Within optB86b-vdW, Sr2Al3Ge [P-6m2] (remark: doubtful: it includes the strain energy of another functional's geometry) is found to have a ΔE$_f$ of -0.39 eV atom⁻¹.
Within SevenNet-l3i5 (machine-learned potential), Al2TaNbS8 [Immm] is found to have a ΔE$_f$ of -0.82 eV atom⁻¹.
Within SOGGA, OS$_5$Zn$_6$ [Pm, No. 6] is found to have a ΔE$_f$ of -0.83 eV atom⁻¹.
tetragonal zircon bismuth vanadium tetraoxide was studied in SCAN (remark: doubtful: it includes the strain energy of another functional's geometry), where its ΔE$_f$ equals -2.10 eV atom⁻¹.
Within r2SCAN+SOC, AgAuBaSe$_2$ [Cmme, No. 67] is found to have a ΔE$_f$ of -1.00 eV atom⁻¹.
Within HSE, Ta3Ru4Al [Cmmm] (remark: doubtful: it includes the strain energy of another functional's geometry) is found to have a ΔE$_f$ of -0.69 eV atom⁻¹.
Cu$_2$S$_3$TeV [Cm, No. 8] was studied in SCAN+rVV10, where its ΔE$_f$ equals -0.53 eV atom⁻¹.
TiMoS3Se [P3m1] was studied in RPA@r2SCAN, where its ΔE$_f$ equals -1.11 eV atom⁻¹.
Al$_2$SiZr [I4/mmm, No. 139] was studied in MS1, where its ΔE$_f$ equals -0.43 eV atom⁻¹.
AgCd$_2$Nb [P4/mmm, No. 123] was studied in r²SCAN, where its ΔE$_f$ equals 0.05 eV atom⁻¹.
Within MS-B86bl, hafnium(IV) sulfide (HfS$_2$) [Pbcn, No. 60] is found to have a ΔE$_f$ of -1.40 eV atom⁻¹.
Within SevenNet-0+D3(BJ) (machine-learned potential), BiCa$_2$O$_6$Sb [C2/m, No. 12] is found to have a ΔE$_f$ of -2.18 eV atom⁻¹.
Measurements on Al4Co (γ) find a formation enthalpy of -161 kJ/mol. Within GGA-PBEsol, Al$_4$Co [I4/mmm, No. 139] is found to have a ΔE$_f$ of -0.25 eV atom⁻¹.
Within r²SCAN, AlInSb$_2$ [Cmmm, No. 65] is found to have a ΔE$_f$ of 0.08 eV atom⁻¹.
NbO$_6$Pb$_2$Zr [R3m, No. 160] was studied in HSE, where its ΔE$_f$ equals -2.21 eV atom⁻¹.
Within DFT-LDA, YCuMnGe₂ [I-4m2, tetragonal] is found to have a ΔE$_f$ of -0.46 eV atom⁻¹.
Al$_5$Bi$_3$InP$_3$ [P3m1, No. 156] was studied in vdW-DF-cx, where its ΔE$_f$ equals -0.09 eV atom⁻¹.
BaSr2La [P4/mmm] was studied in DFT-LDA (remark: doubtful: it includes the strain energy of another functional's geometry), where its ΔE$_f$ equals 0.14 eV atom⁻¹.
GaInSb$_6$Y$_4$ [Cm, No. 8] was studied in MS-B86bl (remark: doubtful: it includes the strain energy of another functional's geometry), where its ΔE$_f$ equals -0.54 eV atom⁻¹.
Within PBEsol+D3(BJ), SOBr2 [P21/m] is found to have a ΔE$_f$ of -0.70 eV atom⁻¹.
Experiment gives Na2O2 (P-62m) a formation enthalpy of -504.6 kJ/mol (298 K). Within SevenNet-l3i5 (machine-learned potential), NaO [P63/mmc] is found to have a ΔE$_f$ of -1.05 eV atom⁻¹.
Within DFT-LDA, In$_2$MgPd$_3$ [P$\bar{3}$m1, No. 164] is found to have a ΔE$_f$ of -0.66 eV atom⁻¹.
Within SevenNet-l3i5 (machine-learned potential), GeO$_4$Pt [I4$_1$md, No. 109] is found to have a ΔE$_f$ of -1.02 eV atom⁻¹.
Within r²SCAN, Cu$_2$Nb [Immm, No. 71] is found to have a ΔE$_f$ of 0.13 eV atom⁻¹.